Calculations on the loss of one H atom from adsorbed CH₃CHC(O)CHCCHCHCH to the Ru(0001) surface, leaving CH₃CHC(O)CHCCHCHC* and H* with harmonic transition-state theory on optB88-vdW//rev-vdW-DF2 (remark: the same calculation in rev-vdW-DF2 missed its lab check on barriers) yield a decadic logarithm of the forward rate coefficient in s⁻¹ at 200 °C of 10.8, a decadic logarithm of the forward rate coefficient in s⁻¹ at 300 °C of 11.2, a decadic logarithm of the forward rate coefficient in s⁻¹ at 400 °C of 11.6 and a log10 of the reverse rate constant in s⁻¹ at 300 °C, per site at unit coverages of 8.0.

Calculations on an O atom (bonded to 3 In; to 4 In without the defect; 3.08 Å from the defect) at an O vacancy (charge 0; the missing O was bonded to 4 In; nearest metals In at 1.9 Å, In at 2.1 Å, In at 2.3 Å, In at 3.0 Å and Ga at 3.2 Å) in amorphous In-Ga-O with In:Ga = 3:1 with LAK on r²SCAN geometries (remark: such values missed their lab check; a learned potential made the glass; it may ionize in a larger cell) yield a nuclear quadrupole coupling constant C_Q of ¹⁷O of 3.42 MHz.

With ωB97X-D3(BJ), we obtain for gaseous GeH(NMe2)⁺ (doublet, cation of: (dimethylamido)hydridogermanium) a central atom–ligand distance d(Ge–H) of 1.553 angstrom, a d(Ge–N) of 1.739 angstrom and a H–Ge–N interatomic angle of 116 degrees.

Calculations on Gd/Ta co-doped tetragonal Hf₀.₅Zr₀.₅O₂ (P42/nmc) with 12.5% Gd and 12.5% Ta on the cation sites (no applied stress, one SQS realization with cell contents Hf₁₂Zr₁₂Gd₄Ta₄O₆₄) with r²SCAN+rVV10 yield a volume per cation of 33.97 Å3.

Calculations on polar orthorhombic (Pca21) Hf0.5Zr0.5O2 with Al on 6.25% of the cation sites, Ce on 3.12% of the cation sites and compensating vacancies on 1.56% of the O sites (stress-free, one quasi-random Zr15Hf14Al2CeO63 cell) with DFT (PBEsol) yield a mean static k value at fixed strain of 26.0, a static dielectric constant for E ∥ a (long axis), clamped cell of 21.7, a constant-strain static dielectric constant, b-axis component of 27.9 and an ε_c at fixed strain (static, polar axis) of 28.5.

Calculations on the gas-phase reaction Ru(tmm)(CO)2 + Si(OOH)(OSiH3)3 → RuH(OOSi(OSiH3)3)(tmm)(CO)2 (second reactant: a molecular model of a hydroperoxide; surface modeled: silica; tmm: trimethylenemethane) with PW6B95-D3(BJ)//ωB97X-D3(BJ) (remark: not checked against measurements) yield an enthalpy of the singlet transition state relative to the separated reactants at 298 K of 56.5 kJ mol⁻¹.

Calculations on a freestanding (111) film of cubic-phase CeO₂ (fluorite, space group Fm-3m) with a thickness of 5 cation layers (H₂O adsorbed on both faces, 1 per 51 Å² on each) with r²SCAN+rVV10 (remark: not checked against measurements; sensitive to the arrangement of H; the k-mesh can miss a band edge) yield an E_vac − E_CBM(bulk) averaged over both faces of 4.54 eV.

Calculations on the (111) coherent twin boundary in GaN (space group F4̄3m) (rotation-type twin) with HSE06 on r²SCAN geometries yield a change in electron potential energy across the fault in the direction of the cation face of 0.095 eV.

Calculations on cerium-doped ZrO₂ in the polar Pca2_1 phase, Ce on 9.38% of cation sites (at zero stress, single quasirandom Zr₂₉Ce₃O₆₄ supercell without domain walls, tensor axes: 1 long axis, 3 along P (P = 0 in fluorite)) with r²SCAN+rVV10 (remark: not checked against measurements) yield a second-order elastic constant C11 of 356 GPa, a second-order elastic constant C22 of 379 GPa, a second-order elastic constant C33 of 368 GPa, a second-order elastic constant C23 of 131 GPa, a second-order elastic constant C13 of 114 GPa and a second-order elastic constant C12 of 144 GPa.

Calculations on a free-standing 0.56 nm diameter [111] nanowire of Rh (space group Fm-3m) (12 atoms per repeat) with DFT (r2SCAN) yield a broken-bond fraction of the ideal bulk-truncated structure (bulk bonds ≤ 3.23 Å) of 46 % and a share of atoms with fewer nearest neighbours than in the bulk (ideal cut) of 100 %.

Calculations on the gas-phase reaction Ti(vinyl)(OMe)3 → Ti(OMe)3 + vinyl with a collision-limit estimate on ωB97M(2)//PBE0-D3(BJ) (remark: not checked against measurements) yield a log10 of the upper-bound first-order rate constant (s⁻¹) in the high-pressure limit at 200 °C of -9.8, a log10 of the upper-bound first-order rate constant (s⁻¹) in the high-pressure limit at 300 °C of -4.5 and a log10 of the upper-bound first-order rate constant (s⁻¹) in the high-pressure limit at 400 °C of -0.7.

Calculations on an O vacancy near the interface in Hf₀.₅Zr₀.₅O₂/SiO₂/Si(001) (0.1 Å into the amorphous Hf0.5Zr0.5O2 from interface 2, the first interface of SiO2 with Hf0.5Zr0.5O2, total charge 0, reaction: the O vacancy + H2 → 2 H on its cations) with DFT (r2SCAN) (remark: one path at one site in one model; not checked against measurements) yield an E_a (forward) of 0.13 eV, an E_a,rev of 1.82 eV and a ΔE = E_final − E_initial of -1.69 eV.

Calculations on gaseous [AlMe2(NMe2)]2 with PBE0-D3(BJ) yield a d(Al-C), centre to ligand of 1.966 angstrom, a d(Al-N), centre to ligand of 1.973 angstrom, an IAO charge on the central Al of 1.10 e, an atoms-in-molecules (AIM) charge of the central Al atom of 2.38 e and an interatomic distance between the two central atoms of 2.788 angstrom.

Calculations on Fe substituting for Zr (Fe_Zr) in monoclinic ZrO₂ (space group P2₁/c) (charge -1, spin 5/2, about C1 symmetry, nucleus: O with 1 Fe at 1.97 Å and 2 Zr at 2.07 to 2.14 Å, 1.97 Å from the atom with the most spin) with hybrid DFT (HSE06) yield a l = 1 component of the spin population in the atom's PAW sphere of 0.113 electrons.

Calculations on isolated Sc atom on suspended pristine graphene with r²SCAN+rVV10 (remark: this method missed its lab check) yield a depth of the deepest binding site below the free-atom energy (positive if bound) of 1.56 eV, an E_TS − E_free atom for penetration through the sheet of 5.81 eV, a relative energy of the deepest site (zero: Sc atom in its bulk) of 2.64 eV and an energy at the through-sheet saddle point with respect to bulk scandium of 10.01 eV.

With HSE06-D3(BJ)//r²SCAN+rVV10, we obtain for the etch step (*Ge)2(*GeCl)GeCl + H(g) → (*Ge)2GeHCl + *GeCl• (H• breaking the Ge-Ge dimer bond) on Ge(100)-(2×1) surface with every surface dimer terminated by one Cl per atom (A = 1.28 nm² per surface cell) (remark: not checked against measurements; the radical is already chemically bound) a reactant adsorption energy before reaction (negative means binding) of -0.38 eV.